Ta$_{3}$Mo in #123, (001) in-plane biaxial strain of -2.25%, no out-of-plane cell relaxation
functional: LDA
density of states within about 0.2 eV of the Fermi level: 1.027 states/eV per atom
energy relative to the unstrained cell: 29.68 meV/atom
mean in-plane stress, positive in tension: -13.14 GPa